Computed values

crystal & system & method & remark & difference in gas-referenced transition-state energy between the covered and clean surfaces (covered − clean) [eV] \\
\hline
reaction Ru(dmbd)(CO)3* → Ru(dmbd)(CO)2* + CO* on Ru(10-15) precovered with 1.2 dmbd per nm² & 1.69 nm² cell, dmbd: 2,3-dimethylbutadiene & rev-vdW-DF2 & this method missed its lab check on clean surfaces' barriers; the clean surface was searched harder than the layer; only an estimate, as no saddle converged; it binds differently on the clean surface & 0.86 \\
surface reaction SiH2Cl2_ad → SiHCl2_ad + H_ad on Si-terminated TaSi2(10-12) in the presence of 9.2 coadsorbed Cl per nm² & lateral cell area: 1.53 nm² & rev-vdW-DF2 & this method missed its lab check on clean surfaces' barriers; the layer has a lower arrangement that the search missed; the barrier may be too high, as the path starts above the reactants' lowest state; the surface itself rearranges; counts from the reactant's rearranged layer; the top may be too high, as its layer is in a higher form than the reactant's; may include a further rebuilding of the surface; the layer is metastable; it binds differently on the clean surface & 2.96 \\
the reaction Si3H8* → SiH3SiH2SiH2* + H* on Si-terminated NbSi2(10-12) precovered with 16.3 F per nm² & 1.53 nm² cell & r2SCAN+rVV10//rev-vdW-DF2 & the same calculation in rev-vdW-DF2 missed its lab check on clean surfaces' barriers; the layer has a lower arrangement that the search missed; the barrier may be far too high, as the path may not begin at the reactant's lowest pose; the surface itself rearranges; counts from the reactant's rearranged layer; the top may be too high, as its layer is in a higher form than the reactant's; may include a further rebuilding of the surface; it binds differently on the clean surface & 3.20 \\
elementary step MoOCl3* + Zn* ⟶ MoOCl2* + ZnCl* on Zn-precovered Mo(110) at 14.3 Zn per nm² & lateral cell area: 1.12 nm² & rev-vdW-DF2 & this method missed its lab check on clean surfaces' barriers; the clean surface's value is doubtful; the top lies below the separated reactants or products & 3.60 \\
dissociation of adsorbed SiH2I2 into SiH2I* and I* on Ni-terminated δ-Ni2Si(100) (lattice parameters b < a < c) bearing 13.4 Si atoms per nm² & lateral cell area: 1.05 nm² & rev-vdW-DF2 & this method missed its lab check on clean surfaces' barriers; the surface itself rearranges; the saddle is mainly another motion than the bond's breaking; it binds differently on the clean surface & 1.94 \\
dissociation of adsorbed CH3OH into CH3O* and H* on Rh(111) bearing 1.3 hexafluoroacetylacetonate per nm² & 1.57 nm² cell, hfac: hexafluoroacetylacetonate & rev-vdW-DF2 & this method missed its lab check on clean surfaces' barriers; the barrier may be too high, as the path starts above the reactants' lowest state; the clean surface's cell may differ in width & -0.04 \\
dissociation of adsorbed CH3OH into CH2OH* and H* on Ir(111) bearing 1.9 hexafluoroacetylacetonate per nm² & 1.61 nm² cell, hfac: hexafluoroacetylacetonate & rev-vdW-DF2 & this method missed its lab check on clean surfaces' barriers; the clean surface's cell may differ in width & 0.01 \\
H loss from adsorbed SiH3Cl to give SiH2Cl* and H* on the Ni/Si termination of NiSi(111) after preadsorption of 8.6 CO/nm² & lateral cell area: 1.16 nm² & rev-vdW-DF2 & this method missed its lab check on clean surfaces' barriers; the surface itself rearranges; the clean surface's value is doubtful; it binds differently on the clean surface & 0.79 \\
the reaction Ti(N(CH3)2)3(Cp)* → Ti(cyclo[CCHCHCHCH])(N(CH3)2)3* + H* on Si-terminated C54-TiSi2(111) precovered with 8.8 Si per nm² & 1.82 nm² cell & optB88-vdW//rev-vdW-DF2 & the same calculation in rev-vdW-DF2 missed its lab check on clean surfaces' barriers; the search may have missed a lower arrangement of the layer; the barrier may be too low, as DFT didn't follow the whole path; the clean surface was searched harder than the layer & -0.21 \\
reaction SiH2Cl2* → SiH2Cl* + Cl* on Si-terminated Mo3Si(110) precovered with 8.9 Cl per nm² & lateral cell area: 1.35 nm² & optB88-vdW//rev-vdW-DF2 & the same calculation in rev-vdW-DF2 missed its lab check on clean surfaces' barriers; the layer rearranges into a higher form than its reference, and a lower one may exist; DFT didn't follow the whole path; it binds differently on the clean surface & 3.89 \\
dissociation of RuCl2(CO)3* into RuCl2(CO)2* and CO* on the Al-terminated RuAl(100) slab precovered by C2H5 at 3.7 per nm² & lateral cell area: 1.07 nm² & rev-vdW-DF2 & this method missed its lab check on clean surfaces' barriers; it binds differently on the clean surface & 1.13 \\
elementary step SiH3Cl* → SiH2Cl* + H* on the Si termination of tetragonal MoSi2(112) at 6.5 nm⁻² Br precoverage & lateral cell area: 1.24 nm² & optB88-vdW//rev-vdW-DF2 & the same calculation in rev-vdW-DF2 missed its lab check on clean surfaces' barriers; the layer has a lower arrangement that the search missed; the barrier may be too high, as the path starts above the reactants' lowest state; the surface itself rearranges; the layer rearranges into a higher form than its reference, and a lower one may exist; it binds differently on the clean surface & 0.63 \\
reaction Co(iPr-dad)2* → Co(iPr-dad)* + iPr-dad* on Si-terminated CoSi2(111) precovered with 16.1 Si per nm² & 1.49 nm² cell, iPr-dad: 1,4-diisopropyl-1,4-diazabutadiene & r2SCAN+rVV10//rev-vdW-DF2 & the same calculation in rev-vdW-DF2 missed its lab check on clean surfaces' barriers; the surface itself rearranges; only an estimate, as no saddle converged; it binds differently on the clean surface & 1.07 \\
surface step TiBr4* + H* → TiBr3* + HBr* on the Al-terminated Al3Ti(110) surface carrying 17.1 preadsorbed H per nm² & lateral cell area: 1.4 nm² & rev-vdW-DF2 & this method missed its lab check on clean surfaces' barriers; the barrier may be too high, as the path starts above the reactants' lowest state; the layer rearranges into a higher form than its reference, and a lower one may exist; the search may have missed a lower arrangement of the layer; it binds differently on the clean surface; the clean surface's value is doubtful & 1.91 \\
H loss from adsorbed AlH(CH3)2 to give Al(CH3)2* and H* on the Al/Co termination of CoAl(110) after preadsorption of 6.6 Cl atoms nm⁻² & lateral cell area: 0.91 nm² & r2SCAN+rVV10//rev-vdW-DF2 & the same calculation in rev-vdW-DF2 missed its lab check on clean surfaces' barriers; the slab's lower magnetic state isn't used; it binds differently on the clean surface & 0.78 \\
the reaction Al(C2H5)3* → Al(C2H5)2* + C2H5* on Al/Sc-terminated Al3Sc(111) precovered with 6.9 Br per nm² & 1.16 nm² cell & RPBE//rev-vdW-DF2 & it binds differently on the clean surface & 1.31 \\
the reaction SiH3Cl* → SiH3* + Cl* on Si-terminated NiSi2(111) precovered with 15.6 Ni per nm² & 1.15 nm² cell & optB88-vdW//rev-vdW-DF2 & the same calculation in rev-vdW-DF2 missed its lab check on clean surfaces' barriers; it binds differently on the clean surface & -1.49 \\
reaction Si2Cl6* → 2 SiCl3* on Co/Si-terminated CoSi(100) precovered with 0.6 iPr-dad per nm² & 1.56 nm² cell, iPr-dad: 1,4-diisopropyl-1,4-diazabutadiene & optB88-vdW//rev-vdW-DF2 & the same calculation in rev-vdW-DF2 missed its lab check on clean surfaces' barriers; the saddle is mainly another motion than the bond's breaking; the clean surface's cell may differ in width; further bonds break past the saddle & -0.13 \\